DFT results

crystal  system  theory  remark  initial-state ΔBE(Zn 1s) vs. the Zn mean in the defect-free film [eV]  Zn 1s binding energy shift in the initial-state approximation, relative to the same atom without the defect [eV]
amorphous 5:1:3 indium-gallium-zinc oxide  Zn atom (neighbours O at 1.87, 2.02 and 2.31 Å; H at 1.60 Å; nearest metal Zn at 2.88 Å; 1.6 Å from the defect) at an O vacancy holding one H (charge +1; as H on metal; the missing O was bonded to 3 In and 1 Zn; nearest metals Zn at 1.8 Å, In at 2.2 Å, In at 2.3 Å, In at 2.5 Å and In at 3.6 Å)  r2SCAN meta-GGA  not checked against measurements; a learned potential made the glass; without the cell's charged background, about 0.2 eV higher per unit of positive charge; with the core hole its sign may differ  1.22  0.63